hybrid DFT (HSE06) gives Ga2MgTe4 [#82] a computed band gap Eg of 2.2 eV.
DFT (r2SCAN) gives Ag2Co2O7 [Fd-3m] a total magnetic moment per atom of 0.3 μ_B/atom.
DFT (r2SCAN) predicts that Cl5Cs3Zn [#140] has a computed band gap Eg of 5.1 eV.
DFT (r2SCAN) gives Ir15O2 [#147] a formation energy per atom of 0.1 eV per atom.
DFT (r2SCAN) gives the (10-10) surface plane of CaO [#194] an IP of 2.8 eV.
DFT (PBEsol) predicts that YRhAuSi [Cmcm] has a total magnetic moment per atom of 0.0 μ_B/atom.
r2SCAN+rVV10 gives NaC7Bi3 [P6/m] an incompressibility of 75 GPa.
DFT (r2SCAN) gives FeO7Ti3 [#2] a volume of 10 Å³/atom.
DFT (PBEsol) gives C4Hf6Sn3 [#194] an elastic shear modulus of 95 GPa and a modulus of elasticity in tension of 236 GPa.
the study of a defect (r2SCAN+rVV10, against HSE06's band edges, with one trapped carrier's self-interaction removed) predicts that the point defect Ag_Cd in BeCdMg2S4 [#31] has a defect formation energy at mid-gap under the most favorable growth conditions of 0.25 eV.
DFT (r2SCAN) predicts that the (110) surface plane of AlMgPt2 [#225] has an electron work function of 4.5 eV.
DFT (r2SCAN) gives N43Zr32 [#12] a formation energy per atom of -1.8 eV per atom.
DFT (r2SCAN) predicts that GaZr4Sn3Te2Se2 [Pm] has a formation energy per atom of -0.7 eV per atom.
HSEsol predicts that Ca36HN11Te18 [#5] has a formation energy per atom of -1.4 eV per atom.
DFT (r2SCAN) predicts that ThTeS [Pnma] has a volume of 27 Å³/atom.
DFT (r2SCAN) predicts that Al2FeRh [#139] has a volume of 13 Å³/atom.